At the RPBE ΔSCF on r2SCAN+rVV10 geometries level, a surface Ir atom (bonded to 9 Ir, and to Si of the adsorbate; 0.1 Å above the adsorbate-free surface's top heavy atom) beside the adsorbed product of the step SiHMe3 → SiMe3* + H* on clean Ir(111) surface (coverage 0.98 per nm²) (remark: its lab check passed, but had no case like this; the product may have lower forms) shows a BE(Ir 4f7/2) relative to the Fermi edge with single-line experimental calibration of 60.34 eV and an E_B(Ir 4f7/2) − E_B(substrate Ir 4f7/2) of -0.47 eV.